DFT results

Within LDA, monoclinic BiSrBS₄ (space group C2/m, #12) is found to have a hole effective mass mh* harmonically averaged over directions of 0.546 m_0.

Within r²SCAN+SOC, rhombohedral Zn₃MgS₂Te₂ (space group R3m, #160) is found to have a hole effective mass mh* harmonically averaged over directions of 0.312 m_0.

tetragonal SrKSb (space group P4/nmm, #129) was studied in r2SCAN (remark: doubtful), where its hole effective mass mh* harmonically averaged over directions equals 1.030 m_0.

monoclinic CuFeBa₄O₆ (space group C2/m, #12) was studied in r2SCAN (remark: doubtful), where its hole effective mass mh* harmonically averaged over directions equals 1.536 m_0.